[r2SCAN+rVV10] (CH3NH3)2AgInBr6 (P-3): m_e* = 0.97 mₑ
[r2SCAN+rVV10] PdSe4S2Br2 (P-1): m_e* = 1.00 mₑ
[r2SCAN+rVV10] CaBiBS4 (C2/m): m_e* = 0.47 mₑ
[r2SCAN] gallium selenide (Ga4Se3) (Pnnm): m_e* = 0.22 mₑ
[r2SCAN+rVV10] Na4Br3Cl (Pm-3m): m_e* = 0.35 mₑ
[r2SCAN+rVV10] YPS4 (C2/m): m_e* = 1.10 mₑ
[r2SCAN+rVV10] SrSb2F10 (Cc): m_e* = 1.80 mₑ
[r2SCAN+rVV10] ZrCsSe2F (P21/m): m_e* = 0.96 mₑ
[r2SCAN+rVV10] ZnRb2GeSe4 (I-42m): m_e* = 0.56 mₑ
[r2SCAN+rVV10] C3H6N2O4 (P21/c): m_e* = 8.10 mₑ
[r2SCAN+rVV10] gallium sulfide (GaS) (P-6m2): m_e* = 0.59 mₑ
[r2SCAN] BiSrO2Br (Cmcm): m_e* = 0.64 mₑ
[r2SCAN+rVV10] LiAl2O6H6Br (P63/mcm): m_e* = 0.50 mₑ
[r2SCAN] Cs3RbOs2O8 (P-3m1): m_e* = 15.00 mₑ
[r2SCAN] rubidium gold fluoride (RbAuF4) (I4/mcm): m_e* = 5.50 mₑ
[r2SCAN] Li2CaCdSb2 (Pmc21): m_e* = 0.66 mₑ
[r2SCAN] Li2AgNbS4 (Pmn21): m_e* = 2.80 mₑ
[r2SCAN] Ba2Te2O5 (Pm): m_e* = 1.60 mₑ
[r2SCAN+rVV10] B2S2O9 (C2): m_e* = 0.65 mₑ
[r2SCAN+rVV10] C5H3Br2N (Pnma): m_e* = 3.80 mₑ
[r2SCAN+rVV10] sodium magnesium tin selenide (Na2MgSnSe4) (C2): m_e* = 0.45 mₑ
[r2SCAN] α-AlBaF5: m_e* = 0.50 mₑ
[r2SCAN+rVV10] C15H9ClN4O (P-1): m_e* = 16.00 mₑ
[r2SCAN+rVV10] CsLuP2S6 (P-1): m_e* = 0.91 mₑ